| formula | space group | system | method | remark | result |
|---|---|---|---|---|---|
| Al atom inserted into amorphous Cu$_{50}$Ta$_{50}$ | - | inserted into the largest voids, then relaxed, average over sites | PBEsol on r2SCAN geometries | the same calculation in r2SCAN missed its lab check; a learned potential made the glass; single hops understate the barrier to diffusion | minimum single-hop barrier 1.09 eV |
| cubic Y$_2$O$_3$ | - | Mo interstitial | r2SCAN | the spin is unsure; a lower state may be missing | no. of unpaired e⁻ (charge 0) 0.0; on-site magnetic moment of Mo in the +5 charge state, integrated over the PAW sphere 0.79 μB; on-site magnetic moment of Mo in the +4 charge state, integrated over the PAW sphere 1.47 μB; on-site magnetic moment of Mo in the +3 charge state, integrated over the PAW sphere 2.28 μB; on-site magnetic moment of Mo in the +2 charge state, integrated over the PAW sphere 1.55 μB; on-site magnetic moment of Mo in the +1 charge state, integrated over the PAW sphere 0.75 μB |
| surface reaction CCHCHCCCO_ads → CCHCHCC_ads + CO_ads over Rh(211) | - | - | RPBE//rev-vdW-DF2 | not checked against measurements | reaction energy with each species adsorbed separately -1.48 eV |
| O_i in a-Ga-Zn-O (Ga:Zn = 5:1) | - | at a site where it relaxes in charge state 0 to a peroxide ion, with O–Ga bonds of 1.94 and 2.03 Å on one O and 1.91 and 2.08 Å on the other | HSE06 | a learned potential made the glass; not checked against measurements, and a related check on crystals missed; a single hole may be bound too weakly; one site in one model; a lower form of another sort isn't counted | U_eff -0.97 eV |
| gas-phase ligand exchange SiH3N(CH3)2 + Al(N(CH3)2)3 → SiH2(N(CH3)2)2 + AlH(N(CH3)2)2 | - | - | ωB97M-V//ωB97X-D3(BJ) | not checked against measurements; the saddle lies below the separated products; a lower saddle may exist | activation enthalpy at 298 K relative to the separated reactants on the singlet surface -7.5 kJ mol⁻¹ |
| hydroxylated α-cristobalite SiO$_2$(101) (single silanols, 4.9 OH/nm²) | - | C atom (in C12H15HfO; bonded to H, 2 C and Hf; one of 8 alike) of the adsorbed product of the step O-Hf(MeCp)2(OMe)* + H2O + H2O → O-Hf(MeCp)2(OH)* + MeOH + H2O (earlier: Hf(MeCp)2Me(OMe) binds at O-H and loses Me as CH4), surface coverage 0.61 nm⁻² | HSE06 ΔSCF on r2SCAN+rVV10 geometries | not checked against measurements; the product may have lower forms | core-level C 1s binding-energy shift (relative to C bonded to H, 2 C and Hf in gaseous Hf(MeCp)2Me(OMe), 1.42, 1.42 and 2.50 Å from its heavy neighbours) 0.49 eV |
| reaction H2* → 2 H* on Si-terminated tetragonal MoSi2(112) precovered with 16.9 F per nm² | - | in-plane cell area 1.24 nm² | harmonic transition-state theory on RPBE//rev-vdW-DF2 | the surface itself rearranges; the barrier may be too high, as the path starts above the reactants' lowest state; the layer rearranges into a higher form than its reference, and a lower one may exist; may include a further rebuilding of the surface; the saddle is mainly another motion than the bond's breaking | log₁₀ of the forward rate constant k$_f$ (s⁻¹) at 200 °C -4.7; log₁₀ of the forward rate constant k$_f$ (s⁻¹) at 300 °C -2.0; log₁₀ of the forward rate constant k$_f$ (s⁻¹) at 400 °C -0.1; log10 of the reverse rate coefficient in s⁻¹ per surface site at 300 °C, for unit coverages of the reacting species 1.7 |
| net deposition reaction RuF₅ (g) + 5⁄3 NH₃ (g) -> Ru (s) + 5⁄6 N₂ (g) + 5 HF (g) | - | - | ωB97M(2) with measured sublimation enthalpies | the same calculation in ωB97M-V missed its lab check | enthalpy of reaction at 298 K -4.70 eV |
| a-HfO$_2$ with OH coverage of 6.7 nm⁻² | - | surface O atom (bonded to 2 H and Hf; donating an H bond to O; 1.2 Å below the adsorbate-free surface's top heavy atom) beside intact adsorbed HF, surface coverage 0.84 nm⁻² | r2SCAN+rVV10 | one small patch, and a learned potential made the glass; partly dissociated, with a bond stretched by over 18%; at best metastable, as a reacted form is lower | distance from O to its nearest bonded H neighbour 0.98 Å; longest O-H bond distance 1.25 Å; d(O–Hf) 2.05 Å; H···O distance of the donated hydrogen bond 1.82 Å |
| GaAl7N8 | Cm | As on Al's site, an ordered alloy, on the 2a site with 4 N neighbours at a mean 1.90 Å | r2SCAN | - | closest arsenic–nitrogen distance, charge state 0 1.93 Å; off-center distance of the As dopant, charge state 0 0.04 Å; closest arsenic–nitrogen distance, charge state -1 1.96 Å; off-center distance of the As dopant, charge state -1 0.38 Å; closest arsenic–nitrogen distance, charge state -2 2.01 Å; off-center distance of the As dopant, charge state -2 0.55 Å |
| gaseous (CH2SiH2)2 | - | name: 1,3-disilacyclobutane | binary-encounter-Bethe (BEB) theory on Hartree-Fock orbitals with an ωB97M-V threshold | not checked against measurements | electron-impact ionisation rate coefficient for Maxwellian electrons at kT = 2 eV 3.1e-16 m³/s; electron-impact ionisation rate coefficient for Maxwellian electrons at kT = 3 eV 2.7e-15 m³/s; electron-impact ionisation rate coefficient for Maxwellian electrons at kT = 5 eV 1.8e-14 m³/s; electron-impact ionisation rate coefficient for Maxwellian electrons at kT = 10 eV 9.5e-14 m³/s |
| bixbyite In$_2$O$_3$ | Ia$\bar{3}$, #206 | In-site Cu, on In bonded to 6 O at 2.18 Å on average, magnetization 2 μB per cell at charge 0 and 1 μB per cell at charge -1, not the lowest-energy form at charge -1 | HSE06 | the host also self-traps holes; from an extrapolated curve; such barriers missed their lab check, and real ones can be far lower | height of the crossing point above the initial-state minimum in the configuration coordinate diagram, hole capture at q = -1 0.23 eV |
| gaseous ReS3 | - | name: rhenium trisulfide | binary-encounter-Bethe (BEB) theory on Hartree-Fock orbitals with an ωB97M-V threshold | not checked against measurements; its ionization threshold is unsure; Hartree-Fock's electronic state may differ from DFT's | total electron-impact ionization cross section at 70 eV 14.3 Å²; total electron-impact ionization cross section at 100 eV 13.6 Å²; total electron-impact ionization cross section at 200 eV 10.4 Å²; total electron-impact ionization cross section at 500 eV 5.92 Å²; total electron-impact ionization cross section at 1000 eV 3.55 Å² |
| gas-phase dissociation Ti(NEt2)2 → Ti(NEt2) + NEt2 | - | - | ωB97M-V//ωB97X-D3(BJ) | not checked against measurements; a ground state's spin is unsure | bond dissociation energy at 0 K 3.47 eV |
| chlorine-terminated rutile TiO$_2$ (110) facet with 2.6 bridging and 2.6 singly coordinated Cl per nm² | - | etch step *TiCl + *O + HF(g) + HF(g) → *TiCl-F + *O-H + HF(g) (HF splitting its H-F bond over TiCl and O, with a second HF as the proton's relay), surface area of 1.15 nm² per cell | r2SCAN+rVV10 | includes the strain of a crowded layer; other bonds change too; sensitive to the slab's thickness; the product isn't quite the equation's | ZPVE correction to ΔE$_{rxn}$ (separated products relative to separated reactants) 0.09 eV |
| bare RuAl(110) | - | intact adsorbed WF6, coverage 1.00 per nm² | r2SCAN on r2SCAN+rVV10 geometries | partly dissociated, with a bond stretched by over 18%; at best metastable, as a reacted form is lower | adsorbate-modified work function 5.66 eV |